DFT results

- SrPbF6 (R-3), +2.25% shear, axes [1-100] and [11-20]: r2SCAN meta-GGA theoretical bandgap energy 4.7 eV
- Cu2InGaSe2Te2 (C2): TM theoretical bandgap energy 0.2 eV